First-principles data

When the H interstitial in Al6 La1 Sm1 Th1 (space group P6mm, #183) is calculated with r2SCAN meta-GGA (remark: 4f moments left out), the binding energy of a single interstitial H atom is 0.60 eV, the effective volume of one added hydrogen atom is -2.3 Å^3 and the change in total magnetic moment of the cell on adding one H atom is 0.00 μB. We ran r2SCAN meta-GGA on the H interstitial in Be1 Os2 Si1 (space group Fm-3m, #225) and found that its binding energy of a single interstitial H atom is -1.00 eV, its effective volume of one added hydrogen atom is 3.1 Å^3 and its change in total magnetic moment of the cell on adding one H atom is 0.00 μB. When the H interstitial in Ge4 Hf1 Zr1 (space group P-1, #2) is calculated with BEEF-vdW, the binding energy of a single interstitial H atom is -1.17 eV, the effective volume of one added hydrogen atom is 4.7 Å^3 and the change in total magnetic moment of the cell on adding one H atom is 0.00 μB. We ran r2SCAN meta-GGA on the H interstitial in B4 Mo1 Ti1 (space group Immm, #71) and found that its binding energy of a single interstitial H atom is -2.11 eV, its effective volume of one added hydrogen atom is 2.7 Å^3 and its change in total magnetic moment of the cell on adding one H atom is 0.00 μB. When the H interstitial in C5 Lu1 U2 Zr2 (space group R-3m, #166) is calculated with r2SCAN meta-GGA, the binding energy of a single interstitial H atom is -0.13 eV, the effective volume of one added hydrogen atom is -0.2 Å^3 and the change in total magnetic moment of the cell on adding one H atom is 1.04 μB. We ran r2SCAN meta-GGA on the H interstitial in Dy5 Pd2 Tl1 (space group I4/mcm, #140) (remark: 4f moments left out) and found that its binding energy of a single interstitial H atom is 1.24 eV, its effective volume of one added hydrogen atom is 0.1 Å^3 and its change in total magnetic moment of the cell on adding one H atom is -1.36 μB. When the H interstitial in Ni2 Y2 Zr1 (space group R-3, #148) is calculated with r2SCAN meta-GGA, the binding energy of a single interstitial H atom is 1.06 eV, the effective volume of one added hydrogen atom is -1.7 Å^3 and the change in total magnetic moment of the cell on adding one H atom is 0.00 μB. We ran r2SCAN meta-GGA on the H interstitial in Al4 Ca1 Sr1 (space group F-43m, #216) and found that its binding energy of a single interstitial H atom is -0.03 eV, its effective volume of one added hydrogen atom is 3.1 Å^3 and its change in total magnetic moment of the cell on adding one H atom is 0.00 μB. When interstitial H in Ba3SrAl8 (space group P4/mmm) is calculated with r2SCAN meta-GGA, the binding energy of a single interstitial H atom is 0.73 eV, the effective volume of one added hydrogen atom is -3.2 Å^3 and the change in total magnetic moment of the cell on adding one H atom is 0.00 μB. When the H interstitial in La2 Rh3 Si5 (space group Ibam, #72) is calculated with r2SCAN meta-GGA, the binding energy of a single interstitial H atom is -0.21 eV, the effective volume of one added hydrogen atom is 3.2 Å^3 and the change in total magnetic moment of the cell on adding one H atom is 0.00 μB. When the H interstitial in takedaite (Ca3(BO3)2) is calculated with r2SCAN meta-GGA, the binding energy of a single interstitial H atom is -2.56 eV, the effective volume of one added hydrogen atom is 5.9 Å^3 and the change in total magnetic moment of the cell on adding one H atom is 1 μB. We ran r2SCAN meta-GGA on the H interstitial in N4 Sc2 Ti1 Zr1 (space group I4/mmm, #139) and found that its binding energy of a single interstitial H atom is -1.71 eV, its effective volume of one added hydrogen atom is 3.4 Å^3 and its change in total magnetic moment of the cell on adding one H atom is 0.30 μB. We ran r2SCAN meta-GGA on interstitial H in Nd3CuAl5 (space group P-62m) (remark: 4f moments left out) and found that its binding energy of a single interstitial H atom is 0.72 eV, its effective volume of one added hydrogen atom is 0.6 Å^3 and its change in total magnetic moment of the cell on adding one H atom is 0.00 μB. When the H interstitial in Co1 Ni1 Si2 Zr1 (space group P4/nmm, #129) is calculated with r2SCAN meta-GGA, the binding energy of a single interstitial H atom is -0.61 eV, the effective volume of one added hydrogen atom is 2.0 Å^3 and the change in total magnetic moment of the cell on adding one H atom is 0.00 μB. We ran r2SCAN meta-GGA on the H interstitial in Li2 Pt1 Si3 (space group P6_3/mmc, #194) and found that its binding energy of a single interstitial H atom is -1.03 eV, its effective volume of one added hydrogen atom is 4.2 Å^3 and its change in total magnetic moment of the cell on adding one H atom is 0.00 μB. We ran r2SCAN meta-GGA on interstitial H in Rh3Ga2Ge5 (space group I4/mmm) and found that its binding energy of a single interstitial H atom is -0.89 eV, its effective volume of one added hydrogen atom is 3.2 Å^3 and its change in total magnetic moment of the cell on adding one H atom is 0.00 μB. When the H interstitial in Ge2 Lu1 Ni2 (space group I4/mmm, #139) is calculated with r2SCAN meta-GGA, the binding energy of a single interstitial H atom is -0.39 eV, the effective volume of one added hydrogen atom is 2.7 Å^3 and the change in total magnetic moment of the cell on adding one H atom is 0.00 μB. We ran r2SCAN meta-GGA on the H interstitial in Ca1 Cu2 (space group Imma, #74) and found that its binding energy of a single interstitial H atom is 0.19 eV, its effective volume of one added hydrogen atom is 3.1 Å^3 and its change in total magnetic moment of the cell on adding one H atom is 0.00 μB. We ran r2SCAN meta-GGA on the H interstitial in Fe1 Ge3 La1 (space group I4mm, #107) and found that its binding energy of a single interstitial H atom is -0.28 eV, its effective volume of one added hydrogen atom is 1.5 Å^3 and its change in total magnetic moment of the cell on adding one H atom is -0.42 μB. When the H interstitial in norbergite-type Al3BO6 is calculated with BEEF-vdW, the binding energy of a single interstitial H atom is -3.89 eV, the effective volume of one added hydrogen atom is 3.6 Å^3 and the change in total magnetic moment of the cell on adding one H atom is 1 μB. We ran r2SCAN meta-GGA on the H interstitial in Mg2 Th1 (space group Fd-3m, #227) and found that its binding energy of a single interstitial H atom is 0.50 eV, its effective volume of one added hydrogen atom is 4.1 Å^3 and its change in total magnetic moment of the cell on adding one H atom is 0.00 μB. When the H interstitial in Cu2 Si2 Zr1 (space group I4/mmm, #139) is calculated with r2SCAN meta-GGA, the binding energy of a single interstitial H atom is -1.49 eV, the effective volume of one added hydrogen atom is 3.5 Å^3 and the change in total magnetic moment of the cell on adding one H atom is 0.00 μB. When the H interstitial in Al8 La1 Re4 (space group I4/mmm, #139) is calculated with r2SCAN meta-GGA, the binding energy of a single interstitial H atom is 0.34 eV, the effective volume of one added hydrogen atom is 1.0 Å^3 and the change in total magnetic moment of the cell on adding one H atom is 0.00 μB. When interstitial H in GdNiAl (space group P-62m) is calculated with r2SCAN meta-GGA, the binding energy of a single interstitial H atom is 0.60 eV, the effective volume of one added hydrogen atom is 4.0 Å^3 and the change in total magnetic moment of the cell on adding one H atom is -0.08 μB.